[r2SCAN] trigonal TiSi4TaC6 (space group P3m1), +1.2% (10-10) biaxial strain: atomic volume = 11.6 Å³/atom